First-principles data

With r2SCAN+rVV10, we obtain for rhombohedral SrCaSeS [R3m, No. 160] an elastic shear modulus of 36 GPa and an elastic modulus of 89 GPa.
Calculations on KAg2TaS4 [Ama2] with r2SCAN meta-GGA yield a crystallographic density D_x of 4.14 g/cm³, an energy above the convex hull of competing phases of 18 meV per atom and a crystal binding energy relative to isolated atoms of 4.18 eV per atom.
With HSE06 hybrid DFT, we obtain for Zn3WN4 [P-43m] a ΔH_f of -0.3 eV per atom.
With the study of doping limits (r2SCAN, against HSE06's band edges), we obtain for MgZnPtO4 [Imma] a p-type Fermi-level pinning energy above the valence-band maximum of 0.48 eV, a CBM energy minus n-type Fermi-level pinning energy of 0.68 eV and a min(n-type doping limit below CBM, p-type doping limit above VBM) of 0.48 eV.
With r2SCAN meta-GGA, we obtain for trigonal Ti3Fe2Co4GaGe2 [P3m1, No. 156] a total magnetic moment per atom of 0.0 μB/atom.
With r2SCAN meta-GGA, we obtain for CaCr6Te13O36 [P3] a ΔH_f of -1.5 eV per atom.
With r2SCAN meta-GGA, we obtain for trigonal BiCuS2(01-13) [P3m1, No. 156] a surface energy σ of 0.3 J m⁻².
Calculations on orthorhombic TiTcSi(0 0 1) [Pnma, No. 62] with r2SCAN meta-GGA yield a surface energy σ of 2.6 J m⁻².